DFT results

Compound & Symmetry & Case & expt. & Functional & Remark & Result \\
\hline
LaTiTaO6 & P312 & - & - & r2SCAN & - & calculated band-gap energy 3.94 eV \\
CuBe4AlO6 & R-3m & temperature: 300 & - & Boltzmann equation in the hybrid HSE06 & - & average κ$_{L}$ at 300 K (HSE06, BTE) 99.64 W/m·K; lowest directional lattice thermal conductivity at 300 K from the Boltzmann transport equation with HSE06 44.07 W/m·K; HSE06 Boltzmann-transport lattice thermal conductivity anisotropy (highest/lowest direction) at 300 K 2.89; mean ratio of phonon linewidth to phonon frequency at 300 K from the Boltzmann equation with HSE06 force constants 0.31 %; wave-like tunneling fraction of κ$_{L}$ at 300 K from the Boltzmann transport equation with HSE06 0.33 % \\
monoclinic Se$_{8}$S & C2, #5 & (201)-oriented surface & - & r2SCAN+rVV10 & - & surface formation energy 0.22 J/m2 \\
orthorhombic DyNiB$_{4}$ & Pbam, #55 & (041)-oriented surface, non-spin-polarized & - & r2SCAN & - & surface formation energy 1.97 J/m2 \\
tetragonal MgWOF$_{5}$ & P4, #75 & - & - & r2SCAN+U & the magnetic order is undecided & largest atom-resolved magnetic moment 0.38 μ_B; saturation magnetisation μ_0M_s 0.10 T; ferromagnetic stabilization energy relative to the lowest competing magnetic order 0.0 meV per magnetic atom \\
ZnTe & F-43m & - & density = 5.639 g/cm³ (zincblende), cohesive energy = 2.25 eV per atom (298 K) & r2SCAN & - & density 5.60 g/cm^3; signed distance to the hull of all other phases (positive above) -403 meV/atom; cohesion energy 2.43 eV per atom \\
tetragonal GaAl$_{3}$As$_{4}$ & P$\bar{4}$m2, #115 & (201)-oriented surface & - & r2SCAN & may be polar & surface formation energy 1.00 J/m2 \\
orthorhombic Cs$_{2}$Zn$_{3}$Te$_{4}$ & Ibam, #72 & temperature: 300 & - & HSE06 & - & maximum directional lattice thermal conductivity κ$_{lat}$ at T = 300 K (BTE with HSE06 force constants) 0.70 W/m·K; mean phonon thermal conductivity κ$_{ph}$ at 300 K for isotopically pure material (Boltzmann transport, HSE06) 0.57 W/m·K; Γ$_{4ph}$/Γ$_{total}$ of heat-carrying modes (300 K, BTE, HSE06) 19.4 %; Λ$_{50}$ at 300 K (phonon BTE, HSE06) 7.8 nm; a-axis lattice thermal conductivity at 300 K (BTE, HSE06) 0.70 W/m·K; b-axis lattice thermal conductivity at 300 K (HSE06, phonon BTE) 0.64 W/m·K \\